Formula	Symmetry	Method	Result
Ba2SnGe2	Cmmm, orthorhombic	r²SCAN	principal component of the electric field gradient at the barium site 6.92 ×10²¹ V/m²; quadrupole asymmetry parameter for barium 0.35; magnitude of CQ(Ba) 39.5 MHz; position of the highest-frequency peak in the barium NQR spectrum 20.1 MHz; principal component of the electric field gradient at the tin site -25.9 ×10²¹ V/m²; quadrupole asymmetry parameter for tin 0.73
K2ICl	R-3m, rhombohedral	HSE06	computed bandgap energy 4.90 eV
LaGa3Ge	Cmcm	r²SCAN	unscreened Drude plasma energy 5.01 eV; minimum unscreened plasma energy over polarizations 4.48 eV; lowest plasmon energy 13.39 eV; plasmonic figure of merit −ε′/ε″ at 633 nm 0.44; solar absorptance of an opaque sample 31 %; visible light transmittance of a 10 nm film 17 %
C12H17FN2O3	P-1, triclinic	r2SCAN+rVV10	elastic constant C44 4.2 GPa; elastic constant C55 9.3 GPa; elastic constant C66 8.2 GPa; elastic constant C14 -0.7 GPa; elastic constant C15 -2.8 GPa; elastic constant C16 -5.3 GPa